Computed values

Task: estimate the r2SCAN-D4//ωB97X-D3(BJ) result for the gas-phase dissociative electron attachment e⁻ + EtSH → CH2CH2SH⁻ (as loosely held pieces) + H (parent molecule: ethanethiol) (remark: not checked against measurements).
Answer: thermodynamic threshold energy at 0 K 2.24 eV

Task: estimate the PBEsol result for amorphous solid Sc₈₀Al₂₀ (melt-quenched) (remark: a learned potential made the glass).
Answer: mass density (ρm) 3.09 g cm⁻³

Task: estimate the r2SCAN result for Ag interstitial in a-Ru₃₇Ta₃₇N₂₆ (relaxed from the largest voids, mean over sites) (remark: a learned potential made the glass).
Answer: QB(Ag), relaxed site -0.26 e, Bader volume of Ag at its equilibrium site 16.7 Å3, on-site magnetic moment of silver in its relaxed configuration 0.0 μ_B and equilibrium distance between Ag and the closest atom 2.43 Å

Q: What does rev-vdW-DF2 give for one V atom on free-standing pristine monolayer 1H-NbS2 (remark: not checked against measurements)?
A: The barrier to cross the sheet from its landing position is 2.62 eV.

Task: estimate the harmonic transition-state theory on optB88-vdW//rev-vdW-DF2 result for the reaction Ni(acac)2* → Ni(acac)* + acac* on Ni/Si-terminated NiSi(111) precovered with 1.3 acac per nm² (1.54 nm² cell, acac: acetylacetonate) (remark: the same calculation in rev-vdW-DF2 missed its lab check on clean surfaces' barriers; the saddle has no imaginary mode on a rigid slab; may be too fast, as any rise to the separated fragments isn't counted; DFT didn't follow the whole path).
Answer: log10(kf/s⁻¹) at 200 °C 10.2, log10(kf/s⁻¹) at 300 °C 10.5, log10(kf/s⁻¹) at 400 °C 10.8 and log10(sr) at 300 °C, with sr the reactive sticking coefficient without blocking by the layer 0.0

Task: estimate the r2SCAN+rVV10 on rev-vdW-DF2 geometries result for an ordered monolayer of the sulfonic acid C18H38O3S (R-SO3H → RSO3* + ½ H2, R = octadecyl) on bare Ru(0001) substrate (remark: not checked against measurements; a small difference, which magnifies errors).
Answer: differential reaction energy per molecule from 3.17 to 3.97 molecules/nm² (negative = favorable) -4.0 eV and differential reaction energy per molecule from 3.97 to 4.54 molecules/nm² (negative = favorable) -4.1 eV

Task: estimate the HSE06 result for the aluminum-fluorine pair (Al_Ga–Fᵢ) in IGZO [P2/m, No. 10] (Ga and Zn ordered in rows, charge 0, spin 1/2, about C1 symmetry, nucleus: Al with 1 F at 1.78 Å and 5 O at 1.83 to 2.07 Å, part of the defect, 2.07 Å from the atom with the most spin) (remark: the isotropic part lacks core polarization).
Answer: ²⁷Al Fermi contact coupling A_iso -10.2 MHz and b(²⁷Al) = (A∥ − A_iso)/2 1.22 MHz

Task: estimate the r2SCAN molecular dynamics result for one impact of a neutral 35 eV Ar atom on clean (111) surface of copper (incident along the normal, on a line that passes 0.71 Å from Cu at the top and 1.90 Å from Cu at the top, slab at 0 K, depths below the host's highest atom, negative above it) (remark: one trajectory, not a mean).
Answer: increase in potential energy at t = 160.3 fs 15.69 eV

Task: estimate the PBEsol ΔSCF on r2SCAN+rVV10 geometries result for a C atom (bonded to 2 H and 2 C; one of 2 alike) of intact adsorbed butanal on amorphous HfO₂ surface with OH at an areal density of 6.7 nm⁻² (coverage 0.84 per nm²) (remark: its lab check passed, but had no case like this; one small patch, and a learned potential made the glass; a bond of the surface opens).
Answer: C 1s XPS binding energy referred to the vacuum level of the surface before adsorption and calibrated to a single measured peak 289.43 eV

Task: estimate the transition-state theory on PBE0-D3(BJ) result for the gas-phase reaction Ti(NEt2)(OMe)3 → TiH(OMe)3 + EtN=CHMe (remark: not checked against measurements).
Answer: log10 of the first-order rate coefficient at the high-pressure limit, in s⁻¹, at 200 °C -7.8, log10 of the first-order rate coefficient at the high-pressure limit, in s⁻¹, at 300 °C -4.2 and log10 of the first-order rate coefficient at the high-pressure limit, in s⁻¹, at 400 °C -1.7

Q: What does optB88-vdW//rev-vdW-DF2 give for the loss of one H atom from adsorbed CH₃CH(CH₃)CH₃ to the Al/Ni-terminated NiAl(110) surface, leaving CH₃CH(CH₂)CH₃* and H* (remark: the same calculation in rev-vdW-DF2 missed its lab check)?
A: The ETS − EIS, with the adsorbed reactant as initial state is 1.50 eV and the saddle-point energy with respect to the gaseous reactant is 1.05 eV.

Task: estimate the HSE06 result for the boron-hydrogen pair (B_C–Hᵢ) in 3C-silicon carbide (in its lowest form at each charge) (remark: not checked against measurements).
Answer: relaxation volume in charge state 0 6.3 Å3, lowest (most negative or least positive) strain derivative of the formation energy among defect orientations, (001) biaxial tension, q = 0 -169 meV/%, max. slope of formation energy vs. (001) biaxial tensile strain across orientational variants of the defect, charge 0 -96 meV/%, minimum ∂E_form/∂ε over orientations, uniaxial tension along [110] with lateral relaxation, charge state 0 -100 meV/% and dE_f/dε for uniaxial stress ∥ [110] (ε > 0 in tension, q = 0, max. over orientations) -51 meV/%

Q: What does rev-vdW-DF2 give for a layer of N adatoms on the Si-terminated TiSi(210) surface (b < c < a setting) (0.97 nm² cell) (remark: not checked against measurements; the surface itself rearranges; the thin slab's top layer has slid)?
A: The average formation energy per adsorbate at a coverage of 14.4 nm⁻², relative to gas-phase N₂ is -1.00 eV.

Task: estimate the harmonic transition-state theory on r2SCAN+rVV10//rev-vdW-DF2 result for the surface reaction between WCl₆* and AlH₂* giving WCl₅* and AlH₂Cl* on tungsten (110) (remark: the same calculation in rev-vdW-DF2 missed its lab check on barriers; only an estimate, as no saddle converged).
Answer: log10 of the forward rate coefficient in s⁻¹ per surface site at 200 °C, for unit coverages of the reactants 9.7, log10 of the forward rate coefficient in s⁻¹ per surface site at 300 °C, for unit coverages of the reactants 10.2, log10 of the forward rate coefficient in s⁻¹ per surface site at 400 °C, for unit coverages of the reactants 10.6 and log10 of the backward rate constant in site⁻¹ s⁻¹ at 300 °C and unit coverages -25.5

Task: estimate the ωB97X-D3(BJ) result for gaseous HCl (name: hydrogen chloride).
Answer: ZPVE 0.188 eV and vibrational wavenumber in the harmonic approximation 3029 cm-1

Task: estimate the LAK result for Pd5InP [P4/mmm] (r2SCAN structure).
Answer: ρλ along the a axis at constant λ 34.9 ×10⁻¹⁶ Ω m², resistivity–mean free path product for transport along c, constant-λ approximation 22.3 ×10⁻¹⁶ Ω m² and resistivity-mean free path product ρλ in the constant-λ approximation (from the orientationally averaged conductivity) 29.3 ×10⁻¹⁶ Ω m²

Q: What does r2SCAN ΔSCF on r2SCAN+rVV10 geometries give for a C atom (bonded to 3 H and C; one of 3 alike) of intact adsorbed tBuNH2 on amorphous Al₂O₃ surface with OH at an areal density of 7.2 nm⁻² (coverage 0.90 per nm²) (remark: not checked against measurements; one small patch, and a learned potential made the glass; the surface is metastable, as it has a lower form)?
A: The core-level C 1s binding-energy shift (relative to C bonded to 3 H and C in gaseous tBuNH2) is 0.26 eV, the initial-state part of the C 1s shift (relative to C bonded to 3 H and C in gaseous tBuNH2) is 1.14 eV and the final-state (screening) part of the C 1s shift (relative to C bonded to 3 H and C in gaseous tBuNH2) is -0.88 eV.

Task: estimate the HSE06-D3(BJ)//r2SCAN+rVV10 result for the reaction O-H* + Ru(tmm)(CO)3 → O-Ru(CO)3(tmm·H)* (Ru(tmm)(CO)3 = tricarbonyl(trimethylenemethane)ruthenium) at a full inhibitor layer of trimethoxy(propyl)silane (bound by Si(nPr)(OMe)3 + H* → SiC5H13O2* + CH4O; 2.0 per nm²) on a-WO₃ with 4.1 OH/nm² (W native oxide model) (1.46 nm² cell) (remark: not checked against measurements; a structure isn't fully relaxed; from a constrained structure, not a true saddle; one patch of a glass that a learned potential made; other bonds change too; the true top may be higher).
Answer: apparent barrier (transition state vs. separated reactants) 0.76 eV, reaction barrier from the adsorbed state 1.34 eV and transition-state energy difference between the inhibited and uninhibited surfaces (inhibited − uninhibited, each at its best site) 0.58 eV

Q: What does rev-vdW-DF2 give for the band of the O-H stretch of OH bonded to Si (one mode per cell) at the reacting site after the step O-H* + MoOCl4 → O-MoOCl3* + HCl on α-cristobalite SiO₂(101) surface with 4.9 single silanol groups per nm² (1.6 nm² cell) (remark: not checked against measurements; the product may have lower forms)?
A: The integrated IR absorption intensity per cell, polarised along the surface normal is 8.9 km/mol.

Q: What does rev-vdW-DF2 give for Ta in place of one Mo atom 1.2 Å below the Si-terminated hexagonal MoSi2(10-11) surface (remark: this method missed its lab check on pure metals)?
A: The ΔE_sub (Ta from Ta(s), Mo to Mo(s)) is 0.16 eV and the segregation energy E_seg with respect to the same type of site at a depth of 4.6 Å (negative if this site is favoured) is 0.08 eV.

Task: estimate the PBE0-D3(BJ) result for the gas-phase reaction Al(NEtMe)3 → Al(NHMe)(NEtMe)2 + C2H4 (remark: not checked against measurements).
Answer: ΔH‡_298K for a single step 276.3 kJ mol⁻¹ and entropy change from reactants to transition state at 298 K and 1 bar, one step 3 J/(mol K)

Task: estimate the ωB97M-V//ωB97X-D3(BJ) result for the unimolecular gas-phase decomposition of Rh(NH₂) to Rh + NH₂ (remark: not checked against measurements; a ground state's spin is unsure; an atom's spin-orbit lowering may be too small).
Answer: BDE(0 K) 2.74 eV

Task: estimate the PBE0-D3(BJ)//ωB97X-D3(BJ) result for the splitting of a free GeHF₂ molecule into neutral GeHF and F fragments (remark: not checked against measurements).
Answer: BDE(0 K) 3.82 eV

Q: What does ωB97M-V//ωB97X-D3(BJ) give for the gas-phase dissociation Ge(tBu)Cl3⁺ → Ge(tBu)Cl2⁺ + Cl (remark: not checked against measurements)?
A: The fragmentation energy at 0 K is 1.92 eV.